Ge₂ZrSnO₆ (R3m, rhombohedral), ε_biax = -1% in the (101̄0) plane | PBEsol (remark: doubtful) | hole mass (harmonic mean over directions) 1.982 m_e
SnHfSSe₃ (P3m1, trigonal), ε_biax = +1% in the (0001) plane | PBE+D3(BJ) | hole mass (harmonic mean over directions) 0.478 m_e | energy relative to the unstrained cell 2.032 meV/atom | mean in-plane stress, positive in tension 1.353 GPa
ScGaN2 (R-3m) | r2SCAN | hole mass (harmonic mean over directions) 0.631 m_e
SnGe₃Si₂N₈ (Pm, monoclinic), +0.75% axial strain in the [100] direction | PBE | hole mass (harmonic mean over directions) 1.855 m_e | energy relative to the unstrained cell 0.240 meV/atom | uniaxial stress, positive in tension 1.060 GPa
AlIn₃Sc₂N₆ (Pm, monoclinic) | LDA (remark: doubtful) | hole mass (harmonic mean over directions) 0.740 m_e
Ga₂TeSe (P3̄m1, trigonal) | optB88-vdW (remark: doubtful: the gap is so narrow that the bands may be inverted) | hole mass (harmonic mean over directions) 0.109 m_e
Au₂Rb₂I₅Cl (Cm, monoclinic), ε_biax = -2% in the (100) plane | PBEsol (remark: doubtful: the gap is so narrow that the bands may be inverted) | hole mass (harmonic mean over directions) 0.198 m_e
rock-salt CsBr (Fm-3m) | r2SCAN (remark: doubtful) | hole mass (harmonic mean over directions) 1.650 m_e
Zr₃HfO₈ (Immm, orthorhombic) | TPSS | hole mass (harmonic mean over directions) 1.971 m_e
In3BN4 (Cmc21) | PBE+D3(BJ) (remark: doubtful: the gap is so narrow that the bands may be inverted) | hole mass (harmonic mean over directions) 1.189 m_e
ZrHfGe₂O₈ (I4̄, tetragonal) | r2SCAN (remark: doubtful) | hole mass (harmonic mean over directions) 1.446 m_e
ZnCdBeSe₃ (P3m1, trigonal) | PBEsol | hole mass (harmonic mean over directions) 0.303 m_e | shear modulus (Hill average) 25.25 GPa | Young's modulus (Hill average) 66.71 GPa | elastic constant C11 94.23 GPa | elastic constant C12 41.63 GPa